First-principles data

crystal	symmetry	method	lattice parameter along the a axis [Å]	cell parameter along the c axis [Å]	calculated density [g/cm3]	average nearest-neighbor distance ⟨d$_{NN}$⟩ [Å]	minimum interatomic distance [Å]
MgTiCu2	P4/mmm	DFT (PBE)	3.100	6.319	5.447	2.664	2.624